First-principles data

[harmonic transition-state theory on rev-vdW-DF2] decomposition of SiCl₂* to SiCl* and Cl* on the Sc/Si-terminated (010) surface of ScSi indexed with c < a < b (remark: this method missed its lab check on barriers; a bond is so stretched that an adsorbate may be little more than its pieces; the saddle is mainly another motion than the bond's breaking): log10 of the backward rate constant in s⁻¹ (300 °C, per site at unit coverages) = 2.2
[HSE] O₄SiZr (space group No. 141), aluminum-yttrium pair (Al_Si–Y_Zr), charge -1, spin 1/2, about Cs symmetry, nucleus: Zr with 8 O at 2.11 to 2.28 Å, 2.28 Å from the atom with the most spin (remark: the isotropic part is numerically unsure by about 3 MHz; the isotropic part lacks core polarization): isotropic ⁹¹Zr hyperfine coupling a = 7.87 MHz
[ωB97M-V without VV10//ωB97X-D3(BJ)] gaseous GeMe3(dmp), name: (3-dimethylaminopropyl)trimethylgermane: dipole moment = 0.68 D
[r2SCAN+rVV10] an SnS-type monolayer of PbSnSeTe (Sn and Te above, Pb and Se below), uniform polarization reversal at fixed lattice, s is the path length over all atoms (remark: not checked against measurements): energy relative to the start at s = 0.04 Å = 0.2 meV per 4-atom cell, energy relative to the start at s = 0.09 Å = 1.0 meV per 4-atom cell, energy relative to the start at s = 0.13 Å = 1.4 meV per 4-atom cell, energy relative to the start at s = 0.17 Å = 1.5 meV per 4-atom cell, energy relative to the start at s = 0.21 Å = 1.5 meV per 4-atom cell, energy relative to the start at s = 0.27 Å = 1.4 meV per 4-atom cell
[HSE06 on r2SCAN+rVV10 geometries] rock salt AlN with Ga on 16.7% of the cation sites and Y on 16.7% of the cation sites, stress-free, one quasi-random Al32Ga8Y8N48 cell (remark: the same calculation in r2SCAN+rVV10 missed its lab check): energy relative to the wurtzite phase = 402.3 meV per formula unit
[r2SCAN on r2SCAN+rVV10 geometries] freestanding HfO₂ membrane with (001) faces and 8 cation layers, derived from the tetragonal P42/nmc polymorph, indexed on a 3.6 × 3.6 × 5.2 Å cell, with 2 × (O replaced by 2 F) on each face per 25 Å² cell (remark: not checked against measurements; it may have no barrier to the lower form; only metastable): surface energy (mean of both faces, relative to the crystal and free HF and H2O at 0 K) = -0.97 J/m², energy relative to the bulk monoclinic (P21/c) phase and free HF and H2O at 0 K = -44.6 meV per cation, energy change from the bare film (per O replaced by 2 F, taking up HF and giving off H2O, negative if favorable) = -1.948 eV
[r²SCAN] theta-Al₂O₃ (space group No. 12), sulfur-vacancy pair (S_O–V_O), in the lowest form on its migration path (remark: a rival form or path lies close; not checked against measurements): relaxation volume (charge +2, Fermi level at the valence band top) = 15.9 Å³, relaxation volume (charge +2, Fermi level at the conduction band bottom) = 30.3 Å³
[transition-state theory on PBEsol with r2SCAN+rVV10's prefactor] single Ga adatom on the Ir(111) surface (remark: the same calculation in r2SCAN+rVV10 missed its lab check on barriers): rate per path of hopping in the easiest direction (25 °C) = 9.3e+09 s⁻¹, rate per path of hopping in the easiest direction (100 °C) = 2.9e+10 s⁻¹, rate per path of hopping in the easiest direction (250 °C) = 1e+11 s⁻¹
[PBEsol ΔSCF on HSE06 geometries] fully strained Si₀.₅Ge₀.₅ epilayer on (001)-oriented silicon, Ge atom (bonded to 4 Si at 2.38 to 2.40 Å; 3.9 Å from the defect's centre; 0.7 Å into the Si0.5Ge0.5 from the interface) at a Si vacancy (charge 0; 2.0 Å into the Si from the interface) in a stack (remark: atoms' shifts narrowly missed their lab check; one small model of the interface): core-level Ge 2p binding-energy shift (relative to the mean line inside the Si0.5Ge0.5 without the defect) = -0.11 eV, initial-state part of the Ge 2p shift (relative to the mean line inside the Si0.5Ge0.5 without the defect) = -0.08 eV, final-state (screening) part of the Ge 2p shift (relative to the mean line inside the Si0.5Ge0.5 without the defect) = -0.03 eV
[r2SCAN ΔSCF] amorphous InGaZnO4 of low density (4.75 g/cm³), metal atom (of those within 4 Å) whose 1s level changes most at an O vacancy (charge +2) (remark: not checked against measurements; a learned potential made the glass; without the cell's charged background, about 0.2 eV higher per unit of positive charge; some sites aren't minima in HSE06; some sites include a lasting rearrangement of the glass): core-level In 3d binding-energy shift (relative to its element's mean in the defect-free film, mean over 13 sites where that is In) = 0.64 eV, core-level In 3d binding-energy shift (relative to its element's mean in the defect-free film, lowest of 13 sites where that is In) = 0.04 eV, core-level In 3d binding-energy shift (relative to its element's mean in the defect-free film, highest of 13 sites where that is In) = 1.08 eV, core-level In 3d binding-energy shift (relative to its element's mean in the defect-free film, mean over the 4 sites where it's bonded to 5 O) = 0.64 eV
[r2SCAN+rVV10//rev-vdW-DF2] dissociation of SiH₄* into SiH₃* and H* on the Si-terminated NbSi₂(101̄2) surface precovered with 13.7 Si atoms/nm², 1.53 nm² cell (remark: the same calculation in rev-vdW-DF2 missed its lab check on clean surfaces' barriers; the layer has a lower arrangement that the search missed; it binds differently on the clean surface): energy of the transition state less that on the clean surface, both relative to the gas = 1.16 eV
[r²SCAN] amorphous gallium zinc oxide with an atomic Ga:Zn ratio of 1:5, 10 non-hydroxyl O atoms (those within 4 Å of the defect) at interstitial H (charge -1; as a hydroxyl; nearest metals Zn at 2.2 Å, Zn at 2.3 Å, Zn at 2.3 Å, Zn at 2.4 Å and Zn at 2.5 Å) (remark: not checked against measurements; a learned potential made the glass; it may ionize in a larger cell; metals trap two of the electrons, and in HSE06 such forms are almost never as stable as charge +1; without the cell's charged background, about 0.2 eV higher per unit of positive charge): mean initial-state O 1s binding-energy shift (relative to the same atoms without the defect) = 0.00 eV
[HSE06 on r2SCAN geometries] amorphous In-Ga-Zn oxide (In:Ga:Zn = 3:2:1), O atom (bonded to 2 Ga and 1 Zn; 2.37 Å from the defect) at an O vacancy holding two H (charge +2; as one H on metal and a hydroxyl; the missing O was bonded to 2 In and 1 Ga; nearest metals In at 2.0 Å, In at 2.1 Å, Ga at 2.8 Å, Ga at 3.0 Å and Ga at 3.4 Å) (remark: such values missed their lab check; a learned potential made the glass): quadrupole coupling C_Q of ¹⁷O = 5.94 MHz
[B3LYP-D4/C-PCM] the aqueous cleavage of the Ge-Ge bond of GeH(GeH3)(OH)-GeH3 (a cluster model of germanium) by acid hydrolysis with H3O⁺, 3 further explicit waters, etchant at 1 mol/L, direct path with no adduct (remark: this method missed its lab check; probably too high, as the hydronium must stay beside the bond; ωB97M-V's barriers for Ge and SiGe are far above those from measured etch rates): Gibbs energy rise at 25 °C (between the two points that set ωB97M-V's barrier) = 171.2 kJ/mol
[r²SCAN] bixbyite In₂O₃ (space group No. 206), selenium on the oxygen site, net spin 0 μB at charge +2 and 1 μB at charge +1 (remark: one charge is never the lowest (negative U); from an extrapolated curve; such barriers missed their lab check, and real ones can be far lower): classical capture barrier from the configuration-coordinate curves (electron capture at charge +2) = 0.17 eV, Marcus capture barrier (electron capture at charge +2) = 0.13 eV
[r2SCAN+rVV10] a-Hf₂Si₂O₅N₂, reaction Hf-N + HCl → Hf-Cl + H-N of one molecule with one Hf-N bond, at one 2.01 Å bond picked for a low transition state, with the attacked Hf bonded to 3 O and 2 N, and the leaving N to 4 Hf at angles of 96°, 103° and 151° to the bond (remark: this method missed its lab check on reaction energies; a learned potential made the glass; other bonds change too; the search is unsure in glasses with a metal; the molecule falls apart with no barrier; the attacked bond doesn't fully break): free energy of reaction (each gas at 1 bar, 25 °C) = -0.62 eV, free energy of reaction (each gas at 1 bar, 400 °C) = -0.01 eV, free energy of reaction (each gas at 1 bar, 900 °C) = 0.78 eV
[rev-vdW-DF2] one Sc atom filling a single Zr vacancy 4.3 Å beneath the Si-terminated (021) facet of ZrSi₂, axes c < a < b (remark: this method missed its lab check on pure metals): substitution energy (Sc taken from solid Sc, Zr returned to solid Zr) = 0.39 eV, segregation energy (from the like site 4.6 Å deep, negative if this site is favored) = 0.05 eV
[HSE06 on r2SCAN geometries] amorphous indium gallium oxide with an atomic In:Ga ratio of 1:1, In atom (bonded to 5 O; 3.69 Å from the defect) at an O vacancy (charge 0; the missing O was bonded to 2 In and 1 Ga; nearest metals Ga at 1.6 Å, In at 2.0 Å, In at 2.3 Å, In at 3.6 Å and In at 3.7 Å) (remark: such values missed their lab check, which had only other elements; a learned potential made the glass): quadrupole coupling C_Q of ¹¹⁵In = -170 MHz
[r2SCAN on HSE06 geometries] hexagonal GeO₂, aluminum-hydrogen pair (Al_Ge–Hᵢ), charge +1, spin 1/2, about C1 symmetry, nucleus: Ge with 4 O at 1.73 to 1.75 Å, 4.02 Å from the atom with the most spin (remark: HSE06, which gave the structure, may spread the hole too far; the isotropic part lacks core polarization): isotropic ⁷³Ge hyperfine coupling a = 5.92 MHz, axial ⁷³Ge hyperfine coupling b (A∥ = a + 2b) = -0.12 MHz
[GGA-PBEsol] β-Si₃N₄(0001) surface terminated with 6.0 NH₂ and 6.0 NH per nm², band of the less bonded N-H stretch of hydrogen-bonded NH2 bonded to Hf and Si (one mode per cell) at the reacting site after the step N-HfCl3* + NH3 → N-HfCl2(NH2)* + HCl (earlier: HfCl4 binds at N-H and loses Cl as HCl), 1.5 nm² cell (remark: not checked against measurements; the product may have lower forms): infrared intensity (per cell, field normal to the surface) = 17 km/mol
[RPBE] AlN (space group No. 186), ordered alloy with Sn substituting for 1 of 8 Al atoms, wurtzite structure, neutral Al7SnN8 cell of symmetry Cm, in tension along [0001], other stresses relaxed (remark: not checked against measurements; may be of another magnetic state; the cell distorts with no load, and only one orientation of that was followed; earlier instabilities weren't tested): ideal tensile strength (first peak of the true stress) = 24.6 GPa, engineering tensile strain at the peak stress = 11.2 %, change in the ideal tensile strength from the pure host's = -30.7 %
[GGA-PBEsol] a-SiO₂ with 4.1 surface OH sites per nm², band of the Si-O stretch of OH bonded to Si (mixed with the bend of OH bonded to Si; motion of the slab's own bonds; the higher in wavenumber of 2 such; one mode per cell) at the reacting site after the step O-H* + SiCl4 → O-SiCl3* + HCl, 1.5 nm² cell (remark: one small patch, and a learned potential made the glass; another conformer than in r2SCAN+rVV10; the product may have lower forms): mean length of the stretching bonds = 1.638 Å
[ωB97M-V//ωB97X-D3(BJ) (ωB97X-V for some structures)] exit-channel complex of the gas-phase MoO(CH₃)₂Cl₂ + Al(CH₃)₃ → MoO(CH₃)₃Cl + Al(CH₃)₂Cl ligand exchange, singlet (remark: not checked against measurements): enthalpy at 298 K relative to the separated reactants = -139.5 kJ/mol
[transition-state theory on r2SCAN+rVV10] bare zinc-blende ZnS(110), etch step CCl4(g) → CCl3 (near the surface, with no covalent bond to it) + Cl (on 1 Zn), where the CCl3 is held as a cation (CCl4 breaking its C-Cl bond), 1.22 nm² cell (remark: not checked against measurements; the saddle may be that of another motion): log10 of the rate of crossing the barrier in s⁻¹ (from the gas at 1 Torr, per free site, 25 °C) = -6.8, log10 of the rate of crossing the barrier in s⁻¹ (from the gas at 1 Torr, per free site, 250 °C) = -2.8, log10 of the rate of crossing the barrier in s⁻¹ (from the gas at 1 Torr, per free site, 600 °C) = -0.5, log10 of the rate constant of crossing the barrier in s⁻¹ (from the adsorbed state, 25 °C) = -3.6, log10 of the rate constant of crossing the barrier in s⁻¹ (from the adsorbed state, 250 °C) = 3.6, log10 of the rate constant of crossing the barrier in s⁻¹ (from the adsorbed state, 600 °C) = 7.5
[r2SCAN with half a core hole] a-InGaZnO (In:Ga:Zn = 3:1:1), O atom (neighbours In at 1.99 Å (which has 4 O), In at 2.12 Å (5 O), In at 2.13 Å (6 O)), defect-free, quenched sample 6, 1 eV broadening, energy scale calibrated to ZnO's measured peak (remark: such values missed their lab check; a learned potential made the glass): onset of the O K-edge absorption (where the cross-section reaches 0.25 Mb) = 531.07 eV, centroid of the O K-edge absorption (over 528 to 548 eV) = 538.52 eV, peak energy of the O K-edge absorption (1st of 3 peaks) = 533.7 eV, peak energy of the O K-edge absorption (2nd of 3 peaks) = 538.0 eV, peak energy of the O K-edge absorption (3rd of 3 peaks) = 545.2 eV
[RPBE//r2SCAN+rVV10] clean Al(111), reaction H2 → H* + H* (dissociative adsorption), 1.10 nm² cell (remark: not checked against measurements): adsorption energy before reaction (negative if bound) = 0.01 eV, reaction energy (from the separated reactants to the product) = 0.67 eV
[HSE] ordered Hf₀.₅Zr₀.₅O₂ (space group No. 7), vacancy-hydrogen pair (V_O–Hᵢ), on the O site with 1 Hf + 2 Zr neighbours at a mean 2.11 Å, net spin 0 μB at charge -1 and 1 μB at charge -2, in a metastable form at charge -1: transition level above valence band (-1/-2) = 5.06 eV, transition level below conduction band (-1/-2) = 0.56 eV
[ωB97X-D3(BJ)] exchange reaction GaF₃(g) + SnCl₄(g) → GaClF₂(g) + SnCl₃F(g): reaction entropy at 298 K and 1 bar = 22.2 J/(mol K), zero-point contribution to the reaction enthalpy = 0.0 kJ/mol
[LAK on r2SCAN geometries] a-InGaZnO (In:Ga:Zn = 2:3:1), O atom (bonded to 1 In, 2 Ga and 1 Zn at 1.88 to 2.22 Å), defect-free, quenched sample 3 (remark: such values missed their lab check; a learned potential made the glass): quadrupole coupling C_Q of ¹⁷O = -2.10 MHz
[HSE] ferroelectric LiNbO₃, iron on the lithium site (remark: less sure for a partly filled d or f shell; a charge may not be stable; the carriers may be the host's own; the host's gap is unsure; this method missed its lab check): transition level above valence band (+5/+4) = 0.82 eV, transition level below conduction band (+5/+4) = 4.31 eV
[r2SCAN+rVV10//rev-vdW-DF2] reaction HCOOH* → HCO* + OH* on Rh(111) precovered with 1.3 hfac per nm², 1.57 nm² cell, hfac: hexafluoroacetylacetonate (remark: the same calculation in rev-vdW-DF2 missed its lab check on clean surfaces' barriers; the barrier may be too high, as the path starts above the reactants' lowest state; the slab's lower magnetic state isn't used): activation barrier from the adsorbed reactant = 0.54 eV, reverse activation barrier from the separately adsorbed products = 0.73 eV
[r2SCAN on HSE06 geometries] Si2N2O (space group Cmc21), N on O's site next to N on O's site, charge -1, spin 1/2, about Cs symmetry, nucleus: N with 3 Si at 1.72 to 1.73 Å, 2.65 Å from the atom with the most spin, mean of 2 alike (remark: this charge is never the stable one; in a test radical the isotropic part was over 25% off the all-electron value): isotropic ¹⁴N hyperfine coupling a = 9.62 MHz, axial ¹⁴N hyperfine coupling b (A∥ = a + 2b) = 3.27 MHz